| Crystal | Space group | System | Theory | Remark | Result |
|---|---|---|---|---|---|
| In2CaTe2S2 | C2 | - | hybrid DFT (HSE06) | - | mass density 4.415 g/cm^3; ⟨d_NN⟩ 2.619 Å; a 10.94 Å; b-axis length 7.481 Å; c-axis length 6.742 Å; conventional unit-cell parameter β 126.6 deg |
| PtPd4Yb | Cmmm | - | SevenNet-0 (machine-learned potential) | doubtful: the cell and its end members may not have kept one structure | ΔH_mix relative to YbPt5 (P6/mmm) and YbPd5 (P6/mmm) -7.996 meV/atom |
| MgCu2SnSe4 | Pmn21 | - | optB88-vdW | doubtful: it includes the strain energy of another functional's geometry | ΔH_f -0.49 eV/atom |
| AuAgN2O6 | P2 | - | MACE-MPA-0+D3(BJ) (machine-learned potential) | - | maximum phonon frequency at Γ (simulation cell) 1406 cm⁻¹ |
| CuAsF5 | C2/c | - | r2SCAN+D4 | not the ground state | computed energy band gap 1.52 eV |
| In2Te5 | C2/m | free-standing 2D crystal, 4-layer-thick film | rVV10 | - | ionization energy 5.06 eV |
| Nb2Fe2O7 | C2/m | (0 1 0) face, d_slab = 8.1 Å | r2SCAN+rVV10 | - | conduction band minimum below the vacuum level 4.06 eV |
| ordered Hf1.5Zr0.5CN | C2/m | (0 1 0) face, d_slab = 6.5 Å | hybrid DFT (HSE06) | doubtful: it includes the strain energy of another functional's geometry | γ_surf 3.42 J m-2 |
| YScAsSe | R3m | - | mBEEF | - | D(E) averaged from about 0.4 eV below to about 0.4 eV above E_F 0.459 states/eV per atom |
| In6Rh4Sc3Hf3 | Amm2 | - | r2SCAN+rVV10 | - | D(E) averaged from about 0.4 eV below to about 0.4 eV above E_F 0.522 states/eV per atom |
| CsHSe | P21/m | (0 1 0) face, d_slab = 11.1 Å | DFT (PBEsol) | - | ionization energy 4.39 eV |
| MnTaTe2 | P21/c | free-standing 2D crystal, thickness 1 layer | HSE06+D3(BJ) | - | D(E) averaged from about 0.2 eV below to about 0.2 eV above E_F 0.327 states/eV per atom; spin polarisation in the vicinity of the Fermi level -25.39 %; largest local spin magnetic moment μ_spin 3.480 μB |
| Pt2Sn3S8Se2 | P3m1 | V_S^{0} center (site 3 of 8), 60-atom supercell, referenced to the pure elements | MACE-MPA-0 (machine-learned potential) | doubtful: it includes the strain energy of another functional's geometry | defect formation enthalpy ΔH_f 1.54 eV |
| Ga2NiBa | R-3m | (10-10) face, d_slab = 7.2 Å | DFT (PBEsol) | - | γ_surf 1.05 J m-2 |
| Al3Ru6TaTi2 | P-3m1 | V_Ru^{0} center (next to 4 Al and 4 Ti), 36-atom supercell, referenced to the pure elements | hybrid DFT (HSE06) | doubtful: it includes the strain energy of another functional's geometry | defect formation enthalpy ΔH_f 2.72 eV |
| L10 CuAu | P4/mmm | Cd_Au center, 1 of 16 replaced | hybrid DFT (HSE06) | - | energy of substitution 0.08 eV |